First-principles data

Formula, Symmetry, Method, Formation energy [eV/atom]
Sc8CTe3S3, R-3m, r2SCAN, -1.46